First-principles data

TiO(C2H4NO2)(OH)3(H2O)²⁻ (aq), distorted octahedral, singlet, ligand bound by 1 amine N; ligand, in any protonation state: glycinate by B3LYP-D4/C-PCM with no outer waters => Ti–N(amine) bond length 2.308 Å, Ti–O(oxido) bond length 1.684 Å, length of the shortest Ti–OH bond 1.959 Å, d_max(Ti–OH) 1.968 Å, Ti–Ow bond distance 2.667 Å